Computed values

formula; method; electric dipole moment [D]
gaseous Hf(NHSi(NH2)3)(N(CH3)2)3; ωB97X-D3(BJ); 2.91